First-principles data

| Formula | Space group | Case | Method | Remark | Result |
|---|---|---|---|---|---|
| tetragonal Zn4Se2TeS(100) slab | I-42m | 11.4 Å thick | r2SCAN | - | average distance from each atom to its closest neighbor 2.349 Å; extent of the slab's atomic coordinates along the surface normal 9.261 Å; separation of the closest pair of atoms 2.191 Å |
| trigonal Zn3MgS2Se2(11-20) slab | P3m1 | 9.8 Å thick | PBEsol | - | average distance from each atom to its closest neighbor 2.353 Å; extent of the slab's atomic coordinates along the surface normal 8.770 Å; separation of the closest pair of atoms 2.231 Å |
| orthorhombic Pb4PtRh(110) slab | Cmme | 7.6 Å thick | PBE | - | average distance from each atom to its closest neighbor 2.835 Å; extent of the slab's atomic coordinates along the surface normal 6.941 Å; separation of the closest pair of atoms 2.716 Å |
| monoclinic CdPdO3(010) slab | Cc | 7.1 Å thick | PBEsol | - | average distance from each atom to its closest neighbor 1.958 Å; extent of the slab's atomic coordinates along the surface normal 5.202 Å; separation of the closest pair of atoms 1.908 Å |
| rhombohedral Ga2Li3(0001) slab | R-3m | 18.4 Å thick | PBEsol | - | average distance from each atom to its closest neighbor 2.625 Å; extent of the slab's atomic coordinates along the surface normal 17.06 Å; separation of the closest pair of atoms 2.561 Å |
| TaC | - | (001)-oriented slab, approximately 9 Å thick, with Zr on the outermost Ta sites | PBEsol | - | average distance from each atom to its closest neighbor 2.215 Å; geometric thickness (center to center of the outermost atoms) 6.769 Å; substituent–host NN distance in the slab 2.209 Å |
| hexagonal close-packed Ru(0001) slab | - | 10.7 Å thick | PBE | - | average distance from each atom to its closest neighbor 2.612 Å; extent of the slab's atomic coordinates along the surface normal 8.455 Å; separation of the closest pair of atoms 2.597 Å |
| TiTaAl6 | C2/m | (010) surface, 3.8 Å film | PBEsol | - | average distance from each atom to its closest neighbor 2.664 Å; extent of the slab's atomic coordinates along the surface normal 2.090 Å; separation of the closest pair of atoms 2.623 Å |
| Au | Fm-3m | (001) surface, 8.3 Å film | PBE | - | average distance from each atom to its closest neighbor 2.917 Å; extent of the slab's atomic coordinates along the surface normal 6.172 Å; separation of the closest pair of atoms 2.917 Å |
| NiAg2Al3 | P4/mmm | (110) surface, 4.2 Å film | PBE | - | average distance from each atom to its closest neighbor 2.587 Å; extent of the slab's atomic coordinates along the surface normal 2.221 Å; separation of the closest pair of atoms 2.441 Å |
| orthorhombic AlGa2As2Sb(100) slab | Pmn2_1 | 6.2 Å thick | PBEsol | - | average distance from each atom to its closest neighbor 2.487 Å; extent of the slab's atomic coordinates along the surface normal 4.800 Å; separation of the closest pair of atoms 2.435 Å |
| orthorhombic ordered Hf0.5Ti0.5Si2(010) slab | Amm2 | 7.2 Å thick | PBE | - | average distance from each atom to its closest neighbor 2.500 Å; extent of the slab's atomic coordinates along the surface normal 6.043 Å; separation of the closest pair of atoms 2.372 Å |
| FeB-type HfSi(100) slab | - | 10.4 Å thick | PBE | - | average distance from each atom to its closest neighbor 2.565 Å; extent of the slab's atomic coordinates along the surface normal 8.714 Å; separation of the closest pair of atoms 2.444 Å |
| monoclinic Al3BP4(010) slab | Cm | 5.6 Å thick | PBE | - | average distance from each atom to its closest neighbor 2.159 Å; extent of the slab's atomic coordinates along the surface normal 4.400 Å; separation of the closest pair of atoms 1.927 Å |
| tetragonal Fe2BaAs2(101) slab | I4/mmm | 3.8 Å thick | PBE | doubtful | average distance from each atom to its closest neighbor 2.464 Å; extent of the slab's atomic coordinates along the surface normal 3.096 Å; separation of the closest pair of atoms 2.267 Å |
| B1 CsCl(001) slab | - | 10.3 Å thick | PBEsol | - | average distance from each atom to its closest neighbor 3.413 Å; extent of the slab's atomic coordinates along the surface normal 6.831 Å; separation of the closest pair of atoms 3.411 Å |